{"compound": "NbCo2Zn", "space_group": "Fm-3m", "system": "+1.2% biaxial strain in the (001) plane", "method": "DFT (PBEsol)", "density of states within about 0.2 eV of the Fermi level [states/eV per atom]": 0.690, "mean Fermi velocity [10⁵ m/s]": 2.183, "spin polarisation near the Fermi level [%]": 45.25, "largest spin moment on one atom [μB]": 0.511, "energy relative to the unstrained cell [meV/atom]": 1.872, "mean in-plane stress, positive in tension [GPa]": 1.692}
{"compound": "GaW₂Ti", "space_group": "P4/mmm, No. 123", "method": "vdW-DF-cx", "density of states within about 0.2 eV of the Fermi level [states/eV per atom]": 0.511, "mean Fermi velocity [10⁵ m/s]": 4.990}
{"compound": "Ti2GaN", "space_group": "R-3m", "method": "DFT (PBEsol)", "density of states within about 0.2 eV of the Fermi level [states/eV per atom]": 0.423, "mean Fermi velocity [10⁵ m/s]": 3.255, "shear modulus (Hill average) [GPa]": 102.9, "Young's modulus (Hill average) [GPa]": 256.2, "elastic constant C11 [GPa]": 323.1, "elastic constant C12 [GPa]": 80.83}
{"compound": "ZnHf₂La", "space_group": "P4/mmm, No. 123", "method": "optB88-vdW", "density of states within about 0.2 eV of the Fermi level [states/eV per atom]": 0.699, "mean Fermi velocity [10⁵ m/s]": 3.260}
{"compound": "ordered Ti₀.₅Zr₀.₅Zn", "space_group": "Fm3̄m, No. 225", "method": "DFT-LDA", "density of states within about 0.2 eV of the Fermi level [states/eV per atom]": 0.376}
{"compound": "CsCl-type RhMn", "system": "(110) plane strained biaxially by +1.6%", "method": "PBEsol+SOC", "density of states within about 0.2 eV of the Fermi level [states/eV per atom]": 0.822, "largest spin moment on one atom [μB]": 3.472, "largest orbital moment on one atom, in size [μB]": 0.025, "lab value": "unstrained RhMn (tetragonal CuAu (L1_0) type, P4/mmm): ordered moment 2.3 μB (for Mn, 77 K, neutron diffraction)"}
{"compound": "heazlewoodite (nickel subsulfide)", "method": "SCAN", "density of states within about 0.2 eV of the Fermi level [states/eV per atom]": 0.393}
{"compound": "AlPt₂Mg", "space_group": "P4/mmm, No. 123", "method": "r2SCAN meta-GGA", "density of states within about 0.2 eV of the Fermi level [states/eV per atom]": 0.233, "shear modulus (Hill average) [GPa]": 76.13, "Young's modulus (Hill average) [GPa]": 199.6, "elastic constant C11 [GPa]": 262.6, "elastic constant C12 [GPa]": 123.3, "elastic constant C13 [GPa]": 145.7}
{"compound": "Co₃ZnGe₂", "space_group": "P6/mmm, No. 191", "method": "r2SCAN meta-GGA", "density of states within about 0.2 eV of the Fermi level [states/eV per atom]": 0.546, "spin polarisation near the Fermi level [%]": -36.66, "largest spin moment on one atom [μB]": 0.806}
{"compound": "Al₂Ti₆C", "space_group": "P6̄2m, No. 189", "system": "constrained to the Ti₆Ga₂C lattice", "method": "HSE12s", "density of states within about 0.2 eV of the Fermi level [states/eV per atom]": 0.430}
{"compound": "GaIr₂Hf", "space_group": "I4/mmm, No. 139", "system": "(001) plane strained biaxially by -0.8%", "method": "DFT (PBEsol)", "density of states within about 0.2 eV of the Fermi level [states/eV per atom]": 0.245, "mean Fermi velocity [10⁵ m/s]": 8.515, "energy relative to the unstrained cell [meV/atom]": 2.070, "mean in-plane stress, positive in tension [GPa]": -2.568}
{"compound": "AlCuAg₂", "space_group": "Imm2, No. 44", "system": "constrained to the Ag₂CuIn lattice", "method": "HSE12s", "density of states within about 0.2 eV of the Fermi level [states/eV per atom]": 0.271, "mean Fermi velocity [10⁵ m/s]": 13.04}